First-principles data

r2SCAN-D4//ωB97X-D3(BJ) run on gas-phase dissociative electron attachment e⁻ + Co(C2Me2)(CO)(NO) → Co(C2Me2)(CO)⁻ + NO, C2Me2: 2-butyne (remark: not checked against measurements; a ground state's spin is unsure) finished: thermochemical onset at 0 K = 1.81 eV
transition-state theory on r2SCAN+rVV10 run on otherwise H-covered 4H-SiC(000-1) with bilayer steps, reaction F* + H* → HF(g) (recombinative desorption) at an atom of a step's edge and a top atom bonded to it (Si-F and C-H), 2.62 nm² cell (remark: this method missed its lab check on barriers; the products lie above the transition state; the saddle may be that of another motion) finished: base-10 logarithm of the barrier-crossing rate constant in s⁻¹ at 1100 °C = -0.7, base-10 logarithm of the barrier-crossing rate constant in s⁻¹ at 1350 °C = 1.7, base-10 logarithm of the barrier-crossing rate constant in s⁻¹ at 1600 °C = 3.4
LAK with a full core hole on r2SCAN geometries run on low-density a-InGaZnO4 (ρ = 4.75 g/cm³), O atom (neighbours Zn at 1.85 Å (which has 3 O), Ga at 1.90 Å (4 O), In at 2.12 Å (3 O); 2.68 Å from the defect) at an O vacancy (charge 0; the missing O was bonded to 2 In and 1 Zn; nearest metals In at 2.1 Å, In at 2.2 Å, Zn at 2.5 Å, Zn at 2.8 Å and Zn at 3.6 Å), 1 eV broadening, energy scale calibrated to ZnO's measured peak (remark: not checked against measurements; a learned potential made the glass) finished: O K-edge XAS peak cross-section (1st of 3 peaks) = 1.07 Mb, oxygen K-edge photoabsorption cross section at peak 2 of 3 = 0.61 Mb, O K-edge absorption cross section at the 3rd of 3 peaks = 0.45 Mb
RPBE on rescaled r2SCAN geometries run on cubic Nb [Im-3m], isolated [110] nanowire with a diameter of 1.09 nm, made, 24 atoms per repeat, 300 K, current along the wire (remark: not checked against measurements; functionals differ widely on its moments; the k-mesh may miscount a channel) finished: ballistic conductance G with a rigid -0.2 eV shift of the Fermi level = 9.99 G₀, ballistic conductance G with a rigid -0.1 eV shift of the Fermi level = 10.5 G₀, ballistic conductance G with a rigid +0.1 eV shift of the Fermi level = 10.7 G₀, ballistic conductance G with a rigid +0.2 eV shift of the Fermi level = 10.1 G₀
r2SCAN+rVV10//rev-vdW-DF2 run on reaction Ru(EtCp)(dmpd)* → Ru(EtCp)* + dmpd* on Ru(0001) precovered with 10.1 H per nm², 1.59 nm² cell, dmpd: 2,4-dimethylpentadienyl (remark: the same calculation in rev-vdW-DF2 missed its lab check on clean surfaces' barriers; the search may have missed a lower arrangement of the layer; only an estimate, as no saddle converged; the clean surface's value is doubtful; further bonds break past the saddle) finished: coverage-induced shift of the transition-state energy from its clean-surface value, both relative to the gas phase = 0.08 eV
HSE06 on r2SCAN+rVV10 geometries run on a (110) superlattice of perovskite SrTiO3 and BaZrO3, 3 and 1 cation planes in turn, stress-free, space group Pmc21 (remark: not checked against measurements) finished: calculated VBM–CBM gap = 3.72 eV
rev-vdW-DF2 run on Br-for-N substitution in a suspended h-BN monolayer (remark: a further charge may be stable) finished: q at EF = E_VBM + Eg/2 = 0.00 e
HSE06-D3(BJ)//r2SCAN+rVV10 run on amorphous HfO2 with 6.7 OH/nm², reaction O-H* + HfCp(NMe2)3 → O-Hf(NMe2)3* + CpH (HfCp(NMe2)3 = (cyclopentadienyl)tris(dimethylamido)hafnium), 1.19 nm² cell (remark: not checked against measurements; one patch of a glass that a learned potential made; other bonds change too) finished: ΔEr for forming the adsorbed products from the non-interacting reactants = -0.93 eV, reaction energy to the fully separated products, referenced to the separated reactants = -0.50 eV, desorption energy of the gaseous by-product = 0.42 eV